| compound | case | method | remark | result |
|---|---|---|---|---|
| interstitial F near the interface of amorphous HfO2 on amorphous InGaZn4O7 | 0.4 Å into the amorphous InGaZn4O7 from interface 2, bonded to 2 Hf at charge +1, bonded to 1 Hf at charge -1 | HISS | one site in one model; shallow levels aren't counted; includes a wider rearrangement of the stack; the defect moves or rebonds away from this site; its depth differs with its charge | energetically favored charge state with the Fermi level at the top of the valence band of amorphous InGaZn4O7 1 e; equilibrium defect charge in the n-type limit, E_F = E_C of amorphous InGaZn4O7 -1 e |
| V_O + N near the interface of a-Al2O3 on a-InGaZn4O7 | at a depth of 2.2 Å in amorphous InGaZn4O7 from interface 1 | TASK | one site in one model; shallow levels aren't counted; the defect moves or rebonds away from this site; includes a wider rearrangement of the stack; a more oxidized form may be more stable | energetically favored charge state with the Fermi level at the top of the valence band of amorphous InGaZn4O7 5 e |